Computed values

BaPdIn intermetallic in No. 187 was studied in r2SCAN meta-GGA, where its calculated bandgap equals 0.00 eV.